| Formula | Symmetry | Case | Method | Result |
|---|---|---|---|---|
| HgTh$_2$N$_2$ | I4/mmm | - | r2SCAN meta-GGA | Wulff-shape surface energy Σγ_hkl A$_{hkl}$/ΣA_hkl 0.91 J/m²; flatness of the minimum-surface-energy crystal shape 1.56; Wulff shape elongation 1; formation energy ΔE$_f$ for a 5 nm crystallite -1.341 eV atom⁻¹ |
| isolated Sn impurity in HfO$_2$ at Δμ(O) = −2 eV | - | - | VASP (HSE06 single points, Freysoldt) | trap depth E$_t$ for the first electron 0.770 eV; optical ionization energy of the first trapped electron 1.93 eV; BE 0.000 eV |
| Hf$_2$Ti$_5$Al$_{13}$ | Pmmm | H$_\text{i}$ | r2SCAN meta-GGA | binding energy E$_b$ of one inserted H atom 0.03 eV; partial atomic volume of a single added H atom 1.0 Å^3; H-induced change in net cell magnetic moment (one atom added) 0.00 Bohr magnetons |
| Ac$_2$IF$_5$ | P$\bar{3}$m1 | - | r2SCAN meta-GGA | ρ 7.02 g/cm3; energy above the convex hull of competing phases 7 meV per atom; cohesive energy 5.72 eV atom⁻¹ |
| Cs2Ba8Pt3Au7 | Amm2 | - | DFT (PBE) | E$_{form}$ -0.66 eV atom⁻¹ |
| ScGaO3 | P63/mmc | - | HSE06 hybrid DFT | theoretical minimum vertical gap between the valence and conduction bands 4.82 eV |
| Al2O3: α-Al2O3 with 1 C and 2 H added, structure 13dc4a | - | - | Our DFT code (PBEsol) | relative energy (starting structure = 0) -5.81 eV |
| phosphorus-doped GaSe (10^18.65 cm⁻³) codoped with oxygen (10^16 cm⁻³) and grown at T = 400 °C with anion share 1 | - | - | HSE06 with PBEsol spin-orbit shift | acceptor level E$_A$ 0.337 eV |